According to r2SCAN, an O atom (bonded to 2 In, 1 Ga and 1 Zn; 3.87 Å from the defect) at an O vacancy holding one H (charge -1; as H on metal; the missing O was bonded to 2 Ga and 2 Zn; nearest metals Zn at 2.0 Å, Ga at 2.0 Å, Zn at 2.0 Å, Ga at 2.4 Å and Zn at 3.3 Å) in InGaZnO4 (amorphous) (remark: such values missed their lab check; a learned potential made the glass; metals trap two of the electrons, and in HSE06 such forms are almost never as stable as charge +1) has a ¹⁷O C_Q of -3.10 MHz and an EFG asymmetry parameter η of 0.18.